Calculated properties

Formula & Symmetry & Theory & Bulk elastic modulus [GPa] \\
\hline
Zr2Ge & I4/mmm & PBEsol & 129 \\
Mg2AgInSe4 & I-42m & PET-OMat-S+D3(BJ) (machine-learned potential) & 50 \\
YSc3Al4 & Im-3m & r2SCAN & 75 \\
BaMg6Al2 & P4/mmm & HSEsol & 39 \\
LaAuZn2Si & Imm2 & SevenNet-0 (machine-learned potential) & 87 \\
MnFe5Ni & R3m & MEAM (force field) & 169 \\
ordered Hf0.8Zr0.2S2 & C2/m & PET-OMat-S+D3(BJ) (machine-learned potential) & 42 \\
LaRhGe & C2/m & PET-OMat-S (machine-learned potential) & 75 \\
BaYNO & Pca21 & PBEsol & 74 \\
SbSeS & Cm & PET-OMat-S+D3(BJ) (machine-learned potential) & 32 \\
NaTi2TaO6 & R-3 & SevenNet-0 (machine-learned potential) & 90 \\
TaCl3Br & C2/m & r2SCAN+D3(BJ) & 18 \\
Mg12S10TeSe & C2 & PET-OMAD-S (machine-learned potential) & 53 \\
AgAu5Sn4Sb4 & P-1 & PET-MAD-S 1.6 (machine-learned potential) & 69 \\
Au8In2SnPbSb4 & Cmmm & PET-OMat-S (machine-learned potential) & 65 \\
BaNb2O6 & C2/m & PBEsol & 88 \\